First-principles data

Ba2IrCu (space group Amm2); r2SCAN; G_VRH: 11.61 GPa; VRH Young's modulus: 31.26 GPa; Poisson's ratio (Hill): 0.346; polycrystalline longitudinal sound velocity: 2.582 km s⁻¹; shear sound speed (polycrystalline): 1.252 km s⁻¹; Debye temperature from elastic wave velocities: 135.2 K
SrSn3O4 (space group P-62c); r2SCAN+D3(BJ)-ATM; CBM effective mass: 0.62 mₑ
Cs3SeO4F (space group P-43m); SevenNet-0 (machine-learned potential); mean atomic volume: 26 Å³/atom
chalcopyrite silver thiogallate (space group I-42d), ε_biax = +3% in the (110) plane, all other strains zero; DD-r2SCANH; computed VBM–CBM gap: 2.4 eV [experiment: unstrained AgGaS2 (I-42d): band gap = 2.6 eV]
Cu2CdSiSTe3 (space group Cm); EV93; computed VBM–CBM gap: 0.8 eV
SnHf2SiO8 (space group Immm); LDA; computed minimum direct band gap: 2.162 eV
K3Sb (space group P63/mmc); DD-RSH-CAM; computed VBM–CBM gap: 1.1 eV [experiment: band gap = 1.1 eV (hexagonal, Na3As type, n-type)]
Sn2In2STe4 (space group P-3m1); SCAN+rVV10; formation energy per atom: -0.3 eV/atom
Mg2Cd3HgTe6 (space group P3m1); r2SCAN; CBM effective mass: 0.10 mₑ
NaLiTe (space group P-62m); MACE-MPA-0 (machine-learned potential); compression modulus: 25 GPa
ScPt2Cd (space group I-4m2); PBEsol; softest optical mode frequency at q = 0 (negative if unstable): 89.10 cm⁻¹; ab-plane electron-phonon resistivity at room temperature: 8.855 μΩ cm; phonon-limited electrical resistivity ρ_c at room temperature: 10.67 μΩ cm; EPC constant λ: 0.168; electronic mean free path at room temperature: 19.02 nm
TiS2 (space group P42/mnm), at 6 GPa; PBEsol; DOS near E_F (about ±0.2 eV): 0.154 states/eV per atom
ordered In0.25Ga0.75As (space group Pmm2), under biaxial strain of +1% in the (010) plane; HISS; computed VBM–CBM gap: 1.3 eV [experiment: In0.25Ga0.75As (alloy, F-43m): band gap = 1.18 eV (film, strained on GaAs, optical measurement)]
LiAgZnGeTe4 (space group I-4); HSE06; hole effective mass (harmonic mean over directions): 0.295 mₑ; ΔE_mix vs. I-42m Li2ZnGeTe4 and I-42m Ag2ZnGeTe4: -2.253 meV per atom
Bi2O2BrI (space group P4mm); PET-OMat-S+D3(BJ) (machine-learned potential); compression modulus: 37 GPa
Ti6InGaN2 (space group Fm-3m); HSE06 (remark: doubtful: the cell and its end members may not have kept one structure); ΔE_mix vs. Pm-3m Ti3InN and Pm-3m Ti3GaN: 8.276 meV per atom
PdAgO2 (space group P2/m); r2SCAN; Pd–neighbour distance averaged over the 4 closest atoms: 2.013 Å
Al (space group P6/mmm); PBEsol (remark: without LO-TO splitting); highest phonon wavenumber at q = 0 (without LO–TO splitting): 322 cm⁻¹
Au2Ni3AgIn2 (space group C222); PBEsol; crystal density: 12.46 g/cm³; ⟨d_NN⟩: 2.715 Å; length of lattice vector a: 5.510 Å; cell parameter along the b axis: 7.945 Å; cell parameter along the c axis: 5.526 Å; Ag–neighbour distance averaged over the 12 closest atoms: 2.790 Å
oxygen (O) (space group P42/mnm), at 3 GPa; HSE06+D3 (remark: doubtful: two programs disagree under rVV10); mean atomic volume: 14 Å³/atom
Rb3AgF4 (space group Immm); PBEsol; highest Γ-point phonon frequency of the simulation cell: 327.1 cm⁻¹
RbBrF (space group I4/mmm), using the RbIF cell parameters; r2SCAN; computed VBM–CBM gap: 2.3 eV
ordered Si0.5Ge0.5 (space group I212121); HSE06; computed minimum direct band gap: 1.223 eV
silver zinc tin sulfide (Ag2ZnSnS4) (space group I-42m); r2SCAN+D3(BJ); computed minimum direct band gap: 0.657 eV